compound & space group & case & functional & remark & surface energy γ [J/m2] \\
\hline
trigonal Ti$_6$N$_2$O & P-31m, #162 & (10-10) slab, 13.4 Å thick film & SevenNet-l3i5 (machine-learned potential) & - & 1.66 \\
rhombohedral Sc$_4$Co$_2$Cu & R-3m, #166 & (0001) slab, 14.1 Å thick film & HISS & doubtful: it includes the strain energy of another functional's geometry & 1.21 \\
monoclinic Y$_3$Au$_4$Ga$_2$ & C2/m, #12 & (001) slab, 7.7 Å thick film & optB88-vdW & doubtful: it includes the strain energy of another functional's geometry & 1.18 \\
trigonal Ba$_3$Se$_2$Po & P-3m1, #164 & (10-10) slab, 12.3 Å thick film & HSE06 & - & 0.77 \\